Calculated properties

LAK predicts that CoPtO$_2$ delafossite has a volume of 10.8 A^3/atom.